Computed values

Task: estimate the r2SCAN meta-GGA result for Cs₃La₃S₃Te₂Se (space group Cm, #8).
Answer: average distance from the Cs site to its 6 nearest neighbors 3.684 Å